compound	space group	system	theory	remark	result
O-substituted monolayer MoS₂ with 11.5 S atoms per nm² replaced	-	reaction S(surface) + 1/2 O2(g) → O(surface) + 1/2 S2(g), 1.40 nm² supercell	r2SCAN+rVV10	not checked against measurements	mean reaction energy (from zero up to this coverage) -0.24 eV
polar orthorhombic HfO₂ (space group Pca2_1) with 3.12% of the cations replaced by Sc and 3.12% by Nb	-	0 GPa, one Hf₃₀ScNbO₆₄ quasirandom supercell, spatially uniform +P to −P switching, cross-plane oxygen motion through Pbcm	HSE06 on r2SCAN+rVV10 geometries	not checked against measurements	switching barrier 195.4 meV per formula unit
pristine Ru(0001)	-	reaction HfCp(NMe2)3 → C11H22HfN3* + H* (by C-H scission; HfCp(NMe2)3 = (cyclopentadienyl)tris(dimethylamido)hafnium) at a full inhibitor layer of hexanethiol (bound by HexSH → C6H13S* + ½ H2; 5.7 per nm²), supercell area 1.57 nm², p_gas = 10 Pa	transition-state theory on rev-vdW-DF2//r2SCAN+rVV10	not checked against measurements; from a constrained structure, not a true saddle; the final products' energy is unknown; the inhibitors move aside, over an unknown barrier; with estimated vibrations	log10 of the net rate per site in s⁻¹, ignoring competing reactions (150 °C) -97.7; log10 of the net rate per site in s⁻¹, ignoring competing reactions (250 °C) -80.4; log10 of the net rate per site in s⁻¹, ignoring competing reactions (350 °C) -68.6
gas-phase ion-pair formation e⁻ + Hf(NHMe)(OMe)3 → Hf(OMe)3⁺ + NHMe⁻ + e⁻	-	-	B2GP-PLYP-D3(BJ)//ωB97X-D3(BJ)	not checked against measurements	thermochemical threshold energy at 0 K 9.73 eV
SrPd2P2	I4/mmm	r2SCAN structure	r2SCAN + spin-orbit coupling	-	ballistic conductance per area (across the (001) plane) 0.629 ×10¹⁵ S/m²; ballistic conductance per area (across the (100) plane) 0.476 ×10¹⁵ S/m²; ballistic conductance per area (across the (110) plane) 0.480 ×10¹⁵ S/m²; ballistic conductance per area (across the (101) plane) 0.513 ×10¹⁵ S/m²; ballistic conductance per area (across the (111) plane) 0.495 ×10¹⁵ S/m²
dissociation of adsorbed CH₃N(C)CH₂CH₂N(CH)CH₃ into adsorbed CH₃N(C)CH₂CH₂N(C)CH₃ and H on the Al/Co-terminated CoAl(110) surface	-	-	rev-vdW-DF2	not checked against measurements	reaction energy (each species adsorbed separately) -0.89 eV
scandium-doped o-HfO₂ (Pbcn), dopant content 6.25% of cation sites, compensating oxygen-vacancy content 1.56% of oxygen sites	-	film constrained in plane to the (001) net of the polar phase, biaxially strained by -3%, own lowest-energy orientation, alloy modeled by one Hf₃₀Sc₂O₆₃ SQS	HSE06 on r2SCAN+rVV10 geometries	not checked against measurements	energy relative to the polar Pca21 film -52.6 meV per formula unit
gaseous pyrrole	-	N atom (bonded to H and 2 C), isolated molecular species	RPBE ΔSCF on r2SCAN+rVV10 geometries	-	core-level N 1s binding energy (from the vacuum level, calibrated to one measured line) 406.09 eV; core-level N 1s binding-energy shift (relative to N bonded to 3 H in gaseous NH3) 0.57 eV
polar orthorhombic (Pca21) Hf₀.₅Zr₀.₅O₂ with Ca on 3.12% of the cation sites and compensating vacancies on 1.56% of the O sites	-	(111) layer under equibiaxial strain of +2%, one Zr₁₆Hf₁₅CaO₆₃ special quasi-random cell, domain-wall-free polarization reversal through the tetragonal phase	r²SCAN	not checked against measurements; the tetragonal structure is no minimum here, so the path may pass by others	switching barrier 31.8 meV per formula unit; energy of the reversed state relative to the start, with the dopants left in place 8.0 meV per formula unit; spontaneous polarization (half the charge switched along c) 41.2 μC/cm²
ordered Ga₀.₁₂₅Al₀.₈₇₅N	Cm	Ta_Al, ordered alloy, Wyckoff position 4b, coordinated by 4 N at an average distance of 1.89 Å	r2SCAN with HSE06 band edges	a charge may not be stable	lowest stable charge -1 e
elementary step IrF₆* + Si* → IrF₅* + SiF* on Ir(211)	-	-	rev-vdW-DF2	this method puts whole depositions too far uphill	reaction energy (each species adsorbed separately) -2.77 eV
a 3-atom Cu cluster on α-cristobalite SiO2(101) with 4.9 Si-H per nm²	-	lowest form found, unreacted with the surface	rev-vdW-DF2	the same calculation in r2SCAN+rVV10 missed its lab check; rests on an intact structure that is metastable against reacting with the surface; the flat form may be barely stable, or a saddle	binding energy per atom against isolated adatoms (positive if bound) 1.30 eV; energy to detach one atom as an isolated adatom 1.46 eV; energy per atom relative to the bulk metal 2.13 eV; binding energy per atom against free atoms (positive if bound) 1.47 eV